Simulation summary

Crystal & Space group & Theory & Result \\
\hline
Ti$_{3}$AsO$_{2}$ & P$\bar{3}$m1, trigonal & PBEsol+DMFT & computed VBM–CBM gap 0.00 eV \\
La2Zn2Cu & C2/m & DFT (LDA) & cell volume per atom 21.8 Å^3/atom \\